Simulation summary

* thortveitite-type indium disilicate, wavelength: 248, thickness: 2000, diameter: 80, bias: 5, gap: HSE06, bands: semilocal: HSE06, with r2SCAN's spin-orbit correction computed absorber energy bandgap (E_g) in the photodiode 4.72 eV